With GGA-PBEsol, we obtain for the CdCu2GeSeTe3(010) surface [No. 8] (12.8 Å thick) a surface energy per unit area of 0.5 J/m^2. Calculations on the Co4Pd3(100) surface [No. 71] (3.9 Å thick) with MEAM (force field) yield a surface energy per unit area of 2.0 J/m^2. Calculations on the Cs2NiRh2S4(110) surface [No. 69] (7.6 Å thick) with r²SCAN yield a surface energy per unit area of 0.9 J/m^2. With GGA-PBEsol, we obtain for the Br6Cs2U(111) surface [No. 225] (6.4 Å thick) (remark: doubtful: the cells may be in different spin or electronic states, so their differences needn't come from the stated change) a surface energy per unit area of 0.0 J/m^2. Calculations on the (101) surface of U3Si [I4/mcm] (9.7 Å film) with r²SCAN+SOC (remark: doubtful: it includes the strain energy of another functional's geometry) yield a surface energy per unit area of 1.8 J/m^2. With GGA-PBEsol, we obtain for the (10-10) surface of Mg3Y3IrZn2 [P-62m] (18.5 Å film) a surface energy per unit area of 1.2 J/m^2. With HSE, we obtain for the AuIn2Yb(001) surface [No. 63] (3.8 Å thick) (remark: doubtful: it includes the strain energy of another functional's geometry) a surface energy per unit area of 0.9 J/m^2. With GGA-PBEsol, we obtain for the B4FeTa(11-20) surface [No. 191] (7.7 Å thick) a surface energy per unit area of 2.9 J/m^2.